First-principles data

When Cl bound to the Si vacancy in Ni3 Si1 in Pm3̄m (Cl adjacent to 12 Ni) is calculated with DFT (r2SCAN), the energy quantum of the softest of the three localised chlorine vibrations with the host held fixed is 16 meV, the energy quantum of the second-highest of the three localised chlorine vibrations with the host held fixed is 16 meV and the highest Cl vibrational frequency ħω in the rigid-lattice approximation is 16 meV.

When diffusion of interstitial Cl in N1 Nb1 in P6̄m2 (stable site: Cl on an N site with the N kicked out, topmost saddle for [001] hopping, Cl surrounded by 3 N and 6 Nb) is calculated with DFT (r2SCAN), the lower vibrational energy ħω of Cl perpendicular to the migration path (host atoms fixed) is 63 meV and the ħω of Cl (stiffer of two modes perpendicular to the path, fixed host) is 65 meV.

We ran DFT (r2SCAN) on Clᵢ in C1 Mo2 in Pbcn (lowest-energy site, Cl coordinated by 6 Mo and 3 C, host C pushed off lattice sites) and found that its energy quantum of the softest of the three localised chlorine vibrations with the host held fixed is 34 meV, its energy quantum of the second-highest of the three localised chlorine vibrations with the host held fixed is 48 meV and its highest Cl vibrational frequency ħω in the rigid-lattice approximation is 49 meV.